Simulation summary

## SrPdZnSn2 (No. 129)
r2SCAN results
electrons per atom (filled shells, Pd 4d): 9.4
band centre from the Fermi level (filled shells, Pd 4d): -3.38 eV
electrons per atom (filled shells, Zn 3d): 10
band centre from the Fermi level (filled shells, Zn 3d): -7.52 eV
electrons per atom (filled shells, Sn 5s): 1.6
band centre from the Fermi level (filled shells, Sn 5s): -7.49 eV

## C30H14CuF8O4 (P-1)
r2SCAN+rVV10 results
electrons per atom (filled shells, Cu 3d): 9.2
band centre from the valence band top (filled shells, Cu 3d): -2.36 eV
electrons per atom (filled shells, H 1s): 0.7
band centre from the valence band top (filled shells, H 1s): -6.06 eV
electrons per atom (filled shells, C 2p): 2.6
band centre from the valence band top (filled shells, C 2p): -5.27 eV

## Rh3In2Sn2 (No. 166)
r2SCAN results
electrons per atom (filled shells, Rh 4d): 8.5
band centre from the Fermi level (filled shells, Rh 4d): -2.78 eV
electrons per atom (filled shells, In 5s): 1.0
band centre from the Fermi level (filled shells, In 5s): -6.48 eV
electrons per atom (filled shells, In 5p): 2.0
band centre from the Fermi level (filled shells, In 5p): -3.92 eV

## MgCo5Ga4 (No. 123)
r2SCAN results
electrons per atom (filled shells, Co 3d): 8.0
band centre from the Fermi level (filled shells, Co 3d): -1.78 eV
electrons per atom (filled shells, Ga 4s): 1.1
band centre from the Fermi level (filled shells, Ga 4s): -7.61 eV
electrons per atom (filled shells, Ga 4p): 2.4
band centre from the Fermi level (filled shells, Ga 4p): -4.42 eV

## ScNiCuIn (No. 216)
r2SCAN results
electrons per atom (filled shells, In 5s): 1.2
band centre from the Fermi level (filled shells, In 5s): -6.51 eV
electrons per atom (filled shells, In 5p): 2.9
band centre from the Fermi level (filled shells, In 5p): -3.00 eV

## Y2Pt3Al4Ge (No. 115)
r2SCAN results
electrons per atom (filled shells, Y 4d): 2.0
band centre from the Fermi level (filled shells, Y 4d): -2.46 eV
electrons per atom (filled shells, Pt 5d): 9.1
band centre from the Fermi level (filled shells, Pt 5d): -3.92 eV
electrons per atom (filled shells, Al 3p): 2.2
band centre from the Fermi level (filled shells, Al 3p): -3.56 eV

## LaYMg (No. 63)
r2SCAN results
electrons per atom (filled shells, La 5d): 2.8
band centre from the Fermi level (filled shells, La 5d): -1.04 eV
electrons per atom (filled shells, La 4f): 0.1
band centre from the Fermi level (filled shells, La 4f): -0.54 eV
electrons per atom (filled shells, Y 4d): 2.0
band centre from the Fermi level (filled shells, Y 4d): -0.88 eV

## Zr3CuO (No. 63)
r2SCAN results
electrons per atom (filled shells, Zr 4d): 3.0
band centre from the Fermi level (filled shells, Zr 4d): -2.01 eV
electrons per atom (filled shells, Cu 3d): 9.6
band centre from the Fermi level (filled shells, Cu 3d): -3.67 eV
electrons per atom (filled shells, O 2p): 4.8
band centre from the Fermi level (filled shells, O 2p): -7.27 eV

## Y6Bi3SbSe2 (No. 12)
r2SCAN+rVV10 results
electrons per atom (filled shells, Y 4d): 2.0
electrons per atom (filled shells, Bi 6s): 1.6
band centre from the Fermi level (filled shells, Bi 6s): -11.40 eV
electrons per atom (filled shells, Bi 6p): 3.9
band centre from the Fermi level (filled shells, Bi 6p): -2.81 eV
electrons per atom (filled shells, Sb 5s): 1.5

## MoCr4 (I4/m)
r2SCAN results
electrons per atom (filled shells, Mo 4d): 5.3
band centre from the Fermi level (filled shells, Mo 4d): -2.86 eV
electrons per atom (filled shells, Cr 3d): 5.0
band centre from the Fermi level (filled shells, Cr 3d): -2.47 eV

## Sr3Zn2Al4 (P-6m2)
r2SCAN results
electrons per atom (filled shells, Zn 3d): 10
band centre from the Fermi level (filled shells, Zn 3d): -7.30 eV
electrons per atom (filled shells, Al 3p): 2.8
band centre from the Fermi level (filled shells, Al 3p): -1.83 eV

## CaInMoF6 (P-31c)
r2SCAN+U results
electrons per atom (filled shells, In 5s): 1.9
band centre from the valence band top (filled shells, In 5s): -1.34 eV
electrons per atom (filled shells, In 5p): 0.3
band centre from the valence band top (filled shells, In 5p): -4.87 eV
electrons per atom (filled shells, Mo 4d): 3.9
band centre from the valence band top (filled shells, Mo 4d): -2.81 eV